First-principles data

With DD-PBE0 on HSE06 geometries, we obtain for an In–F defect pair (In<sub>Ga</sub>–F<sub>i</sub>) in alpha-GaN (charge 0, spin 1/2, about C1 symmetry, nucleus: Ga with 4 N at 1.93 to 1.99 Å and 1 F at 2.01 Å, 1.99 Å from the atom with the most spin) (remark: this charge is never the stable one; the isotropic part lacks core polarization) a ⁶⁹Ga isotropic hyperfine coupling of -54.9 MHz and a Ga-69 dipolar hyperfine constant A<sub>dip</sub> (A∥ = A<sub>iso</sub> + 2A_dip) of -1.25 MHz.